DFT results

With PBE0@PBE, we obtain for GeSi2N4 in P21/m (+1.5% shear strain between [010] and [100]) a calculated direct band gap of 5.896 eV. With HSE06@PBE, we obtain for Cs2SnBr3I3 in Fmm2 (+4.5% shear strain between [001] and [010]) a calculated direct band gap of 1.075 eV. Experiment gives unstrained Cs2SnBr3I3 (cubic, Fm-3m) a band gap of 1.43 eV.